Simulation summary

Calculations on K8Ta7MoO23N (space group P4mm) with r²SCANh yield a theoretical band gap in the presence of spin-orbit coupling of 2.53 eV, a ρ_calc of 6.73 g cm⁻³ and a formation energy with respect to competing phases of 25 meV/atom.